Crystal, System, Theory, Remark, Result
non-crystalline In-Zn oxide of metal composition In:Zn = 1:1, "O atom (bonded to 3 In and 1 Zn at 2.09 to 2.22 Å), pristine, quenched model 4", HSE06 on r2SCAN geometries, such values missed their lab check; a learned potential made the glass, quadrupole coupling C_Q of ¹⁷O -2.16 MHz
R3m InGaZnO₄ with 11.1% of the Zn atoms replaced by Ti (1.4×10²¹ cm⁻³), "Ga/Zn layer-ordered crystal, periodic neutral dopants, pristine r2SCAN cell, no SOC", LAK on r2SCAN geometries, not checked against measurements, Fermi level above the conduction band edge (undoped host with as many electrons in rigid bands) 1.309 eV; density of states at the Fermi level (undoped host with as many electrons in rigid bands) 2.1e+21 per eV per cm³
N on O's site in amorphous In-Zn oxide (In:Zn = 5:1), "at an O site originally bonded to In at 2.09 Å, In at 2.10 Å, In at 2.16 Å, Fermi level at the conduction band minimum, against ½N2 and ½O2", r²SCAN, "a learned potential made the glass; not checked against measurements, and a related check on crystals missed; one site in one model; may include the glass's own relaxation", formation energy (charge +1) 4.67 eV; formation energy (charge -1) 4.52 eV
"strontium-doped tetragonal HfO₂ (P42/nmc) with a dopant cation fraction of 6.25%, compensating oxygen vacancies at a site fraction of 3.12% and the dopants filling neighboring cation planes one by one along the polar phase's c direction", "Hf₃₀Sr₂O₆₂ supercell, cell shape and volume relaxed to zero stress", LDA, "not checked against measurements; the tetragonal cell is distorted, and is tetragonal only on average", shortest edge of the pseudocubic cell 5.050 Å; middle edge of the pseudocubic cell 5.062 Å; longest edge of the pseudocubic cell 5.091 Å
"amorphous oxide of indium, gallium and zinc, metal atomic ratio 1:3:6", -, TASK, a learned potential made the glass; not checked against measurements, mean electron effective mass 0.308 m_e
Ag on Cu's site in amorphous Cu50Zr50, mean over sites, r²SCAN, not checked against measurements; a learned potential made the glass; only 1 site gave a value; sites were chosen for an easy hop of the host's atom, barrier to hop into a neighbouring Cu vacancy 1.59 eV
dissociative electron capture by gaseous ZnClBr to give ZnCl + Br⁻, -, B2GP-PLYP-D3(BJ)//ωB97X-D3(BJ), not checked against measurements, thermochemical threshold energy at 0 K 0.57 eV
"atomic O adsorbed on fluorinated monoclinic HfO2(001), with 7.6 bridging F per nm²", coverage 0.95 per nm², r2SCAN+rVV10, "one of several forms of this termination; the surface is metastable, as it has a lower form", shortest bond from adsorbate O to surface Hf 2.07 Å; shortest bond from adsorbate O to surface O 1.49 Å